TaN(101̄1) [P6̄2m]/orthorhombic Bi₂SiO₅(100) / r²SCAN+rVV10 / shortest interfacial contact distance 1.98 Å / interfacial dipole -0.0293 eV
cubic FeRh(110)/cubic Xe(110) / r²SCAN+rVV10 / shortest interfacial contact distance 3.27 Å / interfacial dipole 0.806 eV
rhombohedral Sb(0001)/SiC(110) [F4̄3m] / r²SCAN+rVV10 / shortest interfacial contact distance 2.21 Å / interfacial dipole -0.464 eV
tetragonal Ba₂HfS₄(110)/rhombohedral Ba₂BiSbO₆(011̄2) / r²SCAN+rVV10 / shortest interfacial contact distance 1.95 Å
bcc Ta(110)/trigonal Pd₃P₂S₈(0001) / r²SCAN+rVV10 / shortest interfacial contact distance 2.35 Å / interfacial dipole -0.523 eV
cubic ThN(111)/rhombohedral InGaZnO₄(112̄0) / r²SCAN+rVV10 / shortest interfacial contact distance 2.22 Å / interfacial dipole -0.293 eV
Fm-3m Au(110) on P42/mbc SeO2(100) / r²SCAN+rVV10 / shortest interfacial contact distance 2.36 Å / interfacial dipole -1.17 eV
trigonal HfTe₂(0001)/trigonal SrZn₂P₂(0001) / r²SCAN+rVV10 / shortest interfacial contact distance 2.82 Å / interfacial dipole 0.0273 eV